Simulation summary

We ran DFT (r2SCAN) on an In atom (bonded to 6 O; 2.77 Å from the defect) at interstitial H (charge +1; as a hydroxyl; nearest metals Ga at 2.3 Å, Ga at 2.7 Å, In at 2.8 Å, Zn at 2.9 Å and In at 3.0 Å) in non-crystalline InGaZnO4 formed by cooling at 3 kelvin per picosecond (remark: such values missed their lab check, which had only other elements; a learned potential made the glass; includes a lasting rearrangement of the glass) and found that its quadrupole coupling C_Q of ¹¹⁵In is -192 MHz and its field-gradient asymmetry η is 0.83.